{"formula": "monoclinic HfO2", "sg": "P21/c", "case": "Si on Hf's site next to Zr on Hf's site, charge +1, spin 1/2, about C1 symmetry, nucleus: Hf with 7 O at 2.02 to 2.39 Å, 2.07 Å from the atom with the most spin", "xc": "PBEsol on HSE06 geometries", "remark": "the isotropic part lacks core polarization", "isotropic hyperfine coupling constant of ¹⁷⁷Hf [MHz]": -15.6, "dipolar ¹⁷⁷Hf hyperfine coupling constant T (A∥ = a_iso + 2T) [MHz]": -0.63}